First-principles data

Crystal; Symmetry; Case; Functional; Result
monoclinic lanthanum(III) selenide (La₂Se₃); No. 11; (1 1 0)-oriented surface, t_film = 11.3 Å; r²SCAN; E_surf 0.6 J m-2
β-MnNi; -; Mn-site W, dopant: W, 3.7%; r²SCAN; "cell length a 2.922 Å; average bond length at the dopant site (8 nearest neighbors) 2.520 Å; per-atom volume change ΔV/V0 0.310 %"